{"compound": "an O vacancy near the interface of amorphous HfO2 on amorphous In2O3", "system": "2.0 Å into the amorphous HfO2 from interface 1, total charge 0, reaction: the O vacancy + H2 → 2 H on its cations", "method": "r2SCAN + transition-state theory with a kT/h prefactor", "remark": "one path at one site in one model; the H2 is bound to the site; a lower spin state wasn't relaxed; not checked against measurements", "log10 of the ZPE-corrected reverse rate constant in s⁻¹ at 125 °C": -0.6, "log10 of the ZPE-corrected reverse rate constant in s⁻¹ at 400 °C": 5.2}
{"compound": "a regular O atom near the interface of amorphous Al2O3 on amorphous InGa3Zn2O8", "system": "0.8 Å into the amorphous InGa3Zn2O8 from interface 2, total charge +1, reaction: O-H → H on another O, sought towards the channel's middle", "method": "HISS + transition-state theory with a kT/h prefactor", "remark": "one path at one site in one model; an end point may not be fully relaxed; a higher saddle may be missing; not checked against measurements", "log10 of the ZPE-corrected reverse rate constant in s⁻¹ at 125 °C": 6.4, "log10 of the ZPE-corrected reverse rate constant in s⁻¹ at 400 °C": 9.3}
{"compound": "O vacancy near the SiO₂/Si₀.₇₅Ge₀.₂₅(001) interface, with Si₀.₇₅Ge₀.₂₅ strained to Si", "system": "0.9 Å into the Si0.75Ge0.25 from interface 1, total charge 0, reaction: Si-Si + H2 → Si-H + H-Si", "method": "HSE06 + transition-state theory with a kT/h prefactor", "remark": "one path at one site in one model; not checked against measurements", "log10 of the ZPE-corrected reverse rate constant in s⁻¹ at 125 °C": -12.3, "log10 of the ZPE-corrected reverse rate constant in s⁻¹ at 400 °C": -1.8}
{"compound": "•Ga≡N3 defect near the Al₂O₃/Al₀.₂₅Ga₀.₇₅N(0001) interface", "system": "0.9 Å into the Al0.25Ga0.75N from interface 1, the Ga face, (0001), of Al0.25Ga0.75N against Al2O3, total charge 0, reaction: Ga-H + H2O → Ga-OH + H2", "method": "HSE06 + transition-state theory with a kT/h prefactor", "remark": "one path at one site in one model; the products have a lower arrangement; not checked against measurements", "log10 of the ZPE-corrected reverse rate constant in s⁻¹ at 125 °C": 3.5, "log10 of the ZPE-corrected reverse rate constant in s⁻¹ at 400 °C": 7.6}